Simulation summary

When rhombohedral Li3CoO (lithium cobalt oxide) (R-3m) is calculated with r2SCAN meta-GGA, the volume is 11.8 Å³ per atom. When orthorhombic GdPd2Si (gadolinium palladium silicide) (Pnma) is calculated with SevenNet-0 (machine-learned potential), the volume is 18.2 Å³ per atom. When orthorhombic Fe-Ni compound FeNi5 (Cmmm) is calculated with MEAM (force field), the volume is 11.1 Å³ per atom. We ran r2SCAN meta-GGA on Ti8Mo4NiRh3 (Pm-3m) and found that its volume is 14.9 Å³ per atom. When rhombohedral Cd2HgO3 (cadmium mercury oxide) (R-3m) is calculated with HSE06 hybrid DFT, the volume is 15.2 Å³ per atom. When rhombohedral V-In-Ga compound VIn3Ga (R-3m) is calculated with r2SCAN meta-GGA, the volume is 23.6 Å³ per atom. When tetragonal Ba2Sr2Se3Te (I4/mmm) is calculated with GGA-PBEsol, the volume is 34.6 Å³ per atom. We ran DFT-LDA on rhombohedral Li4SrAs2 (lithium strontium arsenide) (R-3m) and found that its volume is 18.1 Å³ per atom. When AgAuCu2In8 (I4/mmm) is calculated with r2SCAN meta-GGA, the volume is 22.3 Å³ per atom. We ran MS-PBEl on cubic Ba4Te3Se (Im-3m) and found that its volume is 37.3 Å³ per atom. When trigonal Mg-La-Au-Zn compound MgLaAu2Zn2 (P-3m1) is calculated with GGA-PBEsol, the volume is 19.9 Å³ per atom. We ran GGA-PBEsol on monoclinic V-Co-Ni compound VCo4Ni (C2/m) (remark: doubtful) and found that its volume is 10.5 Å³ per atom.